Simulation summary

Q: What does r2SCAN+rVV10 give for the reaction Co(CO)2* + H2 → Co(CO)(H2)* + CO (with the co-reactant's H-H bond parted) on methylated amorphous SiO2 (a model of SiOCH), with 2.8 Si-CH3 and 1.4 OH per nm², carrying the product of O-H* + CoCp(CO)2 → O-Co(CO)2* + CpH (1.45 nm² cell) (remark: one patch of a glass that a learned potential made; the slab may have a lower form)?
A: The length of the new Co-H bond in the product is 1.42 Å.

Q: What does transition-state theory on optB88-vdW//r2SCAN+rVV10 give for tricarbonyl(2,3-dimethylbutadiene)ruthenium adsorbed on F-terminated TiN(111) (a full F monolayer on the sites of the next N layer) (0.93 nm² supercell) (remark: not checked against measurements)?
A: The log10 of the rate constant of molecular desorption in s⁻¹ (150 °C) is 10.6, the log10 of the rate constant of molecular desorption in s⁻¹ (250 °C) is 12.0 and the log10 of the rate constant of molecular desorption in s⁻¹ (350 °C) is 12.9.